Calculated properties

Task: estimate the r2SCAN result for the (100) surface of Sc2Au2Zn3 (space group C2/m) (4.4-Å-thick slab).
Answer: surface energy 1.36 J/m2